Simulation summary

Task: estimate the a hydrogen-like model (on r2SCAN's band mass) result for Li on Mg's site in MgHfN2 (I41/amd) (remark: a hydrogen-like estimate).
Answer: defect's deepest level, from the nearer band edge 0.00 eV and defect's acceptor level, above the valence-band top 0.00 eV